Simulation summary

Within r²SCAN+rVV10, SO3 in P-42_1c, No. 114 (at p = 3 GPa) is found to have an electron effective mass m* of 0.72 m0.